Calculated properties

[HSEsol] CaCu4P2 in P42/mnm: net magnetic moment = 0.00 μB per atom
[PBE] KMgAlF6 in F-43m: density = 2.91 g/cm³, energy above competing phases = 20 meV/atom, cohesive energy = 4.80 eV/atom